## amorphous HfO2 with 6.7 OH per nm², reaction [C3H7O]* + HfCp(NMe2)3 → NMe2* + [C3H7O]Hf(C5H5)(NMe2)2 (HfCp(NMe2)3 = (cyclopentadienyl)tris(dimethylamido)hafnium) at a full inhibitor layer of isopropanol (bound by iPrOH + OH* → C3H7O* + H2O; 5.0 per nm²), 1.19 nm² cell, gas at 10 Pa
transition-state theory on rev-vdW-DF2//r2SCAN+rVV10 results
remark: not checked against measurements; from a constrained structure, not a true saddle; one patch of a glass that a learned potential made; the final products' energy is unknown; with estimated vibrations
log10 of the net rate per site in s⁻¹ at 150 °C, ignoring competing reactions: -59.3
log10 of the net rate per site in s⁻¹ at 250 °C, ignoring competing reactions: -49.3
log10 of the net rate per site in s⁻¹ at 350 °C, ignoring competing reactions: -42.6

## amorphous Si3N4 film surface with NH2 and NH site densities of 4.3 and 4.3 nm⁻², respectively, reaction N-H* + MoCl5 → N-MoCl4* + HCl at a full inhibitor layer of benzotriazole (bound by benzotriazole + NH2* → C6H4N3* + NH3; 3.4 per nm²), less one molecule per cell,, 1.16 nm² surface unit cell, gas-phase pressure of 10 Pa
transition-state theory on optB88-vdW//r2SCAN+rVV10 results
remark: not checked against measurements; from a constrained structure, not a true saddle; its edge-sharing tetrahedra may be unusually reactive; one patch of a glass that a learned potential made; the products lie above the transition state; the slab has a lower form; with estimated vibrations
log10 of the net rate per site in s⁻¹ at 250 °C, ignoring competing reactions: 4.1
log10 of the net rate per site in s⁻¹ at 400 °C, ignoring competing reactions: 3.9
log10 of the net rate per site in s⁻¹ at 550 °C, ignoring competing reactions: 3.3

## amorphous SiO2 with 4.1 OH per nm², reaction O-H* + CoCp2 → O-Co(C5H5)* + CpH (CoCp2 = bis(cyclopentadienyl)cobalt) at a full inhibitor layer of acetic acid (bound by AcOH + OH* → C2H3O2* + H2O; 3.4 per nm²), less one molecule per cell,, 1.45 nm² cell, gas at 10 Pa
transition-state theory on optB88-vdW//r2SCAN+rVV10 results
remark: not checked against measurements; its electronic state is in doubt; one patch of a glass that a learned potential made; the slab has a lower form; with estimated vibrations
log10 of the net rate per site in s⁻¹ at 150 °C, ignoring competing reactions: -9.0
log10 of the net rate per site in s⁻¹ at 250 °C, ignoring competing reactions: -7.5
log10 of the net rate per site in s⁻¹ at 350 °C, ignoring competing reactions: -6.4

## clean (0001) facet of Ru, reaction Hf(NMe2)4 → C8H23HfN4* + H* (by C-H scission; Hf(NMe2)4 = tetrakis(dimethylamido)hafnium) at a full inhibitor layer of methanethiol (bound by MeSH → CH3S* + ½ H2; 6.3 per nm²), 1.57 nm² surface unit cell, gas-phase pressure of 10 Pa
transition-state theory on r2SCAN+rVV10 results
remark: not checked against measurements; assumes that the H is carried off; with estimated vibrations
log10 of the net rate per site in s⁻¹ at 150 °C, ignoring competing reactions: -16.6
log10 of the net rate per site in s⁻¹ at 250 °C, ignoring competing reactions: -14.7
log10 of the net rate per site in s⁻¹ at 350 °C, ignoring competing reactions: -13.4

## clean (111) facet of Cu, reaction SiH2I2 → SiH2I* + I*, 0.88 nm² surface unit cell, gas-phase pressure of 10 Pa
transition-state theory on rev-vdW-DF2//r2SCAN+rVV10 results
remark: this method missed its lab check on sticking probabilities; an upper limit; no saddle was found; the adsorbed molecule has a nearly broken bond
log10 of the net rate per site in s⁻¹ at 150 °C, ignoring competing reactions: 4.2
log10 of the net rate per site in s⁻¹ at 250 °C, ignoring competing reactions: 4.1
log10 of the net rate per site in s⁻¹ at 350 °C, ignoring competing reactions: 3.7
log10 of the net rate per site in s⁻¹ at 450 °C, ignoring competing reactions: 1.6

## a-WO3 surface (4.1 OH nm⁻²) representing the native oxide of tungsten, reaction O-H* + MoO2Cl2 → O-MoO2Cl* + HCl, 1.46 nm² surface unit cell, gas-phase pressure of 10 Pa
transition-state theory on HSE06-D3(BJ)//r2SCAN+rVV10 results
remark: r2SCAN+rVV10 missed its lab check on sticking probabilities; a lower path may exist; one patch of a glass that a learned potential made; other bonds change too
log10 of the net rate per site in s⁻¹ at 150 °C, ignoring competing reactions: 3.0
log10 of the net rate per site in s⁻¹ at 250 °C, ignoring competing reactions: 2.3
log10 of the net rate per site in s⁻¹ at 350 °C, ignoring competing reactions: 1.8
log10 of the net rate per site in s⁻¹ at 450 °C, ignoring competing reactions: 1.4

## bare amorphous Al2O3, reaction [C4H12NSi]* + Hf(NMe2)4 → NMe2* + [C4H12NSi]Hf(NMe2)3* (Hf(NMe2)4 = tetrakis(dimethylamido)hafnium) at a full inhibitor layer of (dimethylamino)trimethylsilane (bound by SiMe3(NMe2) → SiC4H12N* + CH3*; 0.9 per nm²), 1.11 nm² cell, gas at 10 Pa
transition-state theory on optB88-vdW//r2SCAN+rVV10 results
remark: not checked against measurements; a higher saddle may lie on the way; an unconfirmed saddle; one patch of a glass that a learned potential made; the product can fall back, so it assumes a further step that takes 1 s; with estimated vibrations
log10 of the net rate per site in s⁻¹ at 150 °C, ignoring competing reactions: -5.3
log10 of the net rate per site in s⁻¹ at 250 °C, ignoring competing reactions: -7.2
log10 of the net rate per site in s⁻¹ at 350 °C, ignoring competing reactions: -8.8

## a-TiO2 (4.1 OH/nm²), reaction O-H* + Mo(NMe2)4 → O-Mo(NMe2)3* + HNMe2 (Mo(NMe2)4 = tetrakis(dimethylamido)molybdenum), 1.46 nm² surface unit cell, gas-phase pressure of 10 Pa
transition-state theory on rev-vdW-DF2//r2SCAN+rVV10 results
remark: this method missed its lab check on sticking probabilities; a lower path may exist; an electron probably moves on adsorption; one patch of a glass that a learned potential made
log10 of the net rate per site in s⁻¹ at 150 °C, ignoring competing reactions: 4.2
log10 of the net rate per site in s⁻¹ at 250 °C, ignoring competing reactions: 4.1
log10 of the net rate per site in s⁻¹ at 350 °C, ignoring competing reactions: 4.1
log10 of the net rate per site in s⁻¹ at 450 °C, ignoring competing reactions: 3.9

## bare W(110), reaction Mo(C6H6)2 → Mo(C6H6)* + C6H6* at a full inhibitor layer of acetic acid (bound by AcOH → C2H3O2* + ½ H2; 7.4 per nm²), 1.48 nm² cell, gas at 10 Pa
transition-state theory on optB88-vdW//r2SCAN+rVV10 results
remark: not checked against measurements; a structure isn't fully relaxed; a surface atom is drawn up, over an unknown barrier; from a constrained structure, not a true saddle; includes a rearrangement of the surface; its electronic state is in doubt; the final products' energy is unknown; the inhibitors move aside, over an unknown barrier; with estimated vibrations
log10 of the net rate per site in s⁻¹ at 150 °C, ignoring competing reactions: -102.4
log10 of the net rate per site in s⁻¹ at 250 °C, ignoring competing reactions: -83.1
log10 of the net rate per site in s⁻¹ at 350 °C, ignoring competing reactions: -70.0

## dimerized Si(100)-(2×1) surface saturated with one H atom per dimer atom, reaction Hf(MeCp)2Me(OMe) → Hf(MeCp)2(OMe)* + Me* (opening one of the surface's Si-Si bonds; Hf(MeCp)2Me(OMe) = methoxo(methyl)bis(methylcyclopentadienyl)hafnium), 1.18 nm² surface unit cell, gas-phase pressure of 10 Pa
transition-state theory on r2SCAN+rVV10 results
remark: this method missed its lab check on sticking probabilities; from a constrained structure, not a true saddle; the product can fall back, so it assumes a further step that takes 1 s; with estimated vibrations
log10 of the net rate per site in s⁻¹ at 150 °C, ignoring competing reactions: -11.3
log10 of the net rate per site in s⁻¹ at 250 °C, ignoring competing reactions: -9.8
log10 of the net rate per site in s⁻¹ at 350 °C, ignoring competing reactions: -10.3
log10 of the net rate per site in s⁻¹ at 450 °C, ignoring competing reactions: -10.9

## bare TiN(100), reaction RuCp2 → C10H9Ru* + H* (by C-H scission, on the surface's metal atoms; RuCp2 = bis(cyclopentadienyl)ruthenium) at a full inhibitor layer of ethanol (bound by EtOH → C2H5O* + ½ H2; 6.7 per nm²), 1.78 nm² cell, gas at 10 Pa
transition-state theory on rev-vdW-DF2//r2SCAN+rVV10 results
remark: not checked against measurements; from a constrained structure, not a true saddle; the final products' energy is unknown; with estimated vibrations
log10 of the net rate per site in s⁻¹ at 150 °C, ignoring competing reactions: -33.9
log10 of the net rate per site in s⁻¹ at 250 °C, ignoring competing reactions: -27.4
log10 of the net rate per site in s⁻¹ at 350 °C, ignoring competing reactions: -22.9

## bare Mo(110), reaction MoCl5 → MoCl5* (between the inhibitors) at a full inhibitor layer of butanethiol (bound by BuSH → C4H9S* + ½ H2; 5.9 per nm²), less one molecule per cell,, 1.54 nm² cell, gas at 10 Pa
transition-state theory on optB88-vdW//r2SCAN+rVV10 results
remark: not checked against measurements; from a constrained structure, not a true saddle; the adsorbed precursor is ionized, so this holds only at about one per cell; the inhibitors move aside, over an unknown barrier; the top may be a constrained point on the way into the layer; with estimated vibrations
log10 of the net rate per site in s⁻¹ at 250 °C, ignoring competing reactions: 4.1
log10 of the net rate per site in s⁻¹ at 400 °C, ignoring competing reactions: 4.1
log10 of the net rate per site in s⁻¹ at 550 °C, ignoring competing reactions: 4.0